Computed values

Task: estimate the PBEsol + Boltzmann transport with a constant mean free path result for NiW2P3 (C2/m, no. 12) (r2SCAN structure, axes b < c < a) (remark: not checked against measurements).
Answer: transverse Lorentz-force magnetoresistance Δρ/ρ (mean over three axes, B × MFP = 100 T nm) 2.3 %, transverse Lorentz-force magnetoresistance Δρ/ρ (mean over three axes, B × MFP = 1000 T nm) 65 %, orbital LMR at B × MFP = 100 T nm (mean of three axes) 1.5 % and orbital LMR at B × MFP = 1000 T nm (mean of three axes) 33 %

Q: What does transition-state theory on r2SCAN+rVV10 give for the reaction RuCp2 → C10H9Ru* + H* (by C-H scission; RuCp2 = bis(cyclopentadienyl)ruthenium) at a full inhibitor layer of butanethiol (bound by BuSH → C4H9S* + ½ H2; 6.1 per nm²) on bare Cu(111) (1.48 nm² cell, gas at 10 Pa) (remark: not checked against measurements; a surface atom is drawn up, over an unknown barrier; from a constrained structure, not a true saddle; with estimated vibrations)?
A: The Arrhenius activation energy Ea with the adsorbed state as initial state, T = 250 °C is 4.69 eV, the log10(A / s⁻¹) for the reaction from the adsorbed state at 250 °C is 12.7, the log10 of the first-order rate constant for reaction of the adsorbed species, in s⁻¹, at 250 °C is -32.5 and the log10 of the reaction probability at 250 °C is -46.2.

Task: estimate the B3LYP-D4/C-PCM with 12 explicit outer waters result for aqueous [Co(C6H6O7)(H2O)3] (octahedral, quartet, ligand bound by 1 alcohol OH and 2 carboxyl O, protonated at carboxyl O and coordinated alcohol O; ligand, in any protonation state: citrate).
Answer: avg. d(Co–O_carboxyl) 2.084 Å, mean bond length from Co to the ligand's alcohol OH 2.171 Å, average Co–OH₂ bond length 2.135 Å, number of hydrogen bonds accepted from the solute by outer-shell water molecules 7 and number of solute–outer water hydrogen bonds with the solute as acceptor 7

Task: estimate the rev-vdW-DF2 result for loss of one H atom from adsorbed CH2 to the surface, forming CH* and H*, on Si-terminated NbSi2(10-12).
Answer: transition-state C–H bond length for the bond being broken 1.62 Å, abs(ν_imag) at the TS, rigid slab 1052 cm^-1, net Bader charge on the adsorbate in the activated complex -1.69 e and zero-point energy correction to the forward activation energy -0.13 eV